Simulation summary

r²SCAN predicts that tetragonal Fe2Co4GaSi [P4/mmm] has a net moment of 1.4 μB/atom.

r2SCAN+rVV10 predicts that cubic CoSbSe [P213] has a net moment of 0.0 μB/atom.

r²SCAN gives L12 FeNi3 a net moment of 1.3 μB/atom. In experiments on it, the saturation moment per atom is 1.2 μB (Cu3Au type, 0 K, ordered state).

r2SCAN+U+rVV10 gives monoclinic MnCrO3(SeO3) [P21] a net moment of 0.0 μB/atom.

HSE06 gives Al15TiW8O48 [P312] (remark: the magnetic order is undecided) a net moment of 0.0 μB/atom.

r²SCAN predicts that orthorhombic ZrAuAl [Pnma] has a net moment of 0.2 μB/atom.

r2SCAN+U gives tetragonal Ca2AgMn2V3O12 [I41/acd] a net moment of 0.0 μB/atom.

r²SCAN predicts that MgHfIn2 [P4/mmm] has a net moment of 0.0 μB/atom.

r2SCAN+U gives monoclinic Lu7GaW8O32 [C2] (remark: the magnetic order is undecided) a net moment of 0.1 μB/atom.

r²SCAN gives tetragonal LaNi2Ge3 [I4/mmm] a net moment of 0.0 μB/atom.

optB86b-vdW predicts that orthorhombic BiAsSe3 [Pnma] has a net moment of 0.0 μB/atom.

r2SCAN+rVV10 predicts that monoclinic Pr3Si2S8Cl [C2/c] (remark: 4f moments left out) has a net moment of 0.0 μB/atom.